DFT results

| Crystal | Symmetry | System | Functional | Result |
|---|---|---|---|---|
| IOTm | P4/nmm | temperature: 300 | r²SCAN+rVV10 | maximum over directions of the lattice thermal conductivity (LTC) at 300 K using r²SCAN with a dispersion correction 8.7 W/m·K; Tr(κ_L)/3 of the isotopically pure material at 300 K (BTE, r2SCAN functional) 6.05 W/m·K; four-phonon scattering fraction for heat-carrying modes at 300 K from the Boltzmann transport equation with r2SCAN 10 %; κ-weighted median phonon MFP (r2SCAN, BTE, 300 K) 13.2 nm; BTE-calculated LTC along the a axis at 300 K using r2SCAN 8.73 W/m·K; lattice contribution to the thermal conductivity along b at 300 K (Boltzmann transport, r2SCAN meta-GGA) 8.73 W/m·K |
| Bi2Ga2Te5 | P-3m1 | temperature: 300 | r²SCAN+D4 | maximum over directions of the lattice thermal conductivity (LTC) at 300 K using r²SCAN with a dispersion correction 4.2 W/m·K; smallest eigenvalue of the κ_L tensor at 300 K (r2SCAN-BTE) 0.33 W/m·K; r2SCAN+rVV10 anisotropy ratio (max/min) of the lattice thermal conductivity at 300 K 12.6; Tr(κ_L)/3 of the isotopically pure material at 300 K (BTE, r2SCAN functional) 2.99 W/m·K; ⟨Γ/ω⟩ (phonon BTE, r2SCAN, 300 K) 1.6 %; κ-weighted median phonon MFP (r2SCAN, BTE, 300 K) 35.3 nm |
| ZrBrCl | P-3m1 | temperature: 300 | r²SCAN+rVV10 | maximum over directions of the lattice thermal conductivity (LTC) at 300 K using r²SCAN with a dispersion correction 25.6 W/m·K; smallest eigenvalue of the κ_L tensor at 300 K (r2SCAN-BTE) 1.21 W/m·K; r2SCAN+rVV10 anisotropy ratio (max/min) of the lattice thermal conductivity at 300 K 21.3; Tr(κ_L)/3 of the isotopically pure material at 300 K (BTE, r2SCAN functional) 18.25 W/m·K; r2SCAN+vdW average phonon linewidth-to-frequency ratio at 300 K 0.4 %; relative coherence contribution to the lattice thermal conductivity at 300 K (BTE, r2SCAN) 0.0 % |
| INZr | P2_1/c | temperature: 300 | r²SCAN+rVV10 | maximum over directions of the lattice thermal conductivity (LTC) at 300 K using r²SCAN with a dispersion correction 9.5 W/m·K; smallest eigenvalue of the κ_L tensor at 300 K (r2SCAN-BTE) 0.43 W/m·K; r2SCAN+rVV10 anisotropy ratio (max/min) of the lattice thermal conductivity at 300 K 22.3; Tr(κ_L)/3 of the isotopically pure material at 300 K (BTE, r2SCAN functional) 5.86 W/m·K; r2SCAN+vdW average phonon linewidth-to-frequency ratio at 300 K 1.7 %; relative coherence contribution to the lattice thermal conductivity at 300 K (BTE, r2SCAN) 3 % |
| Tl2UO4 | P-3m1 | temperature: 300 | r²SCAN+rVV10 | maximum over directions of the lattice thermal conductivity (LTC) at 300 K using r²SCAN with a dispersion correction 2.5 W/m·K; Tr(κ_L)/3 of the isotopically pure material at 300 K (BTE, r2SCAN functional) 1.94 W/m·K; r2SCAN+vdW average phonon linewidth-to-frequency ratio at 300 K 6.2 %; relative coherence contribution to the lattice thermal conductivity at 300 K (BTE, r2SCAN) 13 %; four-phonon scattering fraction for heat-carrying modes at 300 K from the Boltzmann transport equation with r2SCAN 14 %; κ-weighted median phonon MFP (r2SCAN, BTE, 300 K) 4.5 nm |
| BrOTb | P4/nmm | temperature: 300 | r²SCAN+rVV10 | maximum over directions of the lattice thermal conductivity (LTC) at 300 K using r²SCAN with a dispersion correction 10.1 W/m·K; Tr(κ_L)/3 of the isotopically pure material at 300 K (BTE, r2SCAN functional) 7.18 W/m·K; four-phonon scattering fraction for heat-carrying modes at 300 K from the Boltzmann transport equation with r2SCAN 12 %; κ-weighted median phonon MFP (r2SCAN, BTE, 300 K) 20.0 nm |
| SmOI | P4/nmm | temperature: 300 | r²SCAN+rVV10 | maximum over directions of the lattice thermal conductivity (LTC) at 300 K using r²SCAN with a dispersion correction 9.8 W/m·K; Tr(κ_L)/3 of the isotopically pure material at 300 K (BTE, r2SCAN functional) 6.92 W/m·K; four-phonon scattering fraction for heat-carrying modes at 300 K from the Boltzmann transport equation with r2SCAN 11 %; κ-weighted median phonon MFP (r2SCAN, BTE, 300 K) 25.0 nm |
| BrErO | R-3m | temperature: 300 | r²SCAN+rVV10 | maximum over directions of the lattice thermal conductivity (LTC) at 300 K using r²SCAN with a dispersion correction 17.4 W/m·K; Tr(κ_L)/3 of the isotopically pure material at 300 K (BTE, r2SCAN functional) 12.42 W/m·K; four-phonon scattering fraction for heat-carrying modes at 300 K from the Boltzmann transport equation with r2SCAN 7 %; κ-weighted median phonon MFP (r2SCAN, BTE, 300 K) 46.8 nm |
| Al2As2MgSe4 | P-3m1 | temperature: 300 | r²SCAN+rVV10 | maximum over directions of the lattice thermal conductivity (LTC) at 300 K using r²SCAN with a dispersion correction 19.3 W/m·K; Tr(κ_L)/3 of the isotopically pure material at 300 K (BTE, r2SCAN functional) 13.72 W/m·K; four-phonon scattering fraction for heat-carrying modes at 300 K from the Boltzmann transport equation with r2SCAN 9 %; κ-weighted median phonon MFP (r2SCAN, BTE, 300 K) 54.8 nm |